First-principles data

formula; symmetry; theory; theoretical band gap [eV]
KNaZn2H2Te2; P21/m; r²SCAN+rVV10; 2.4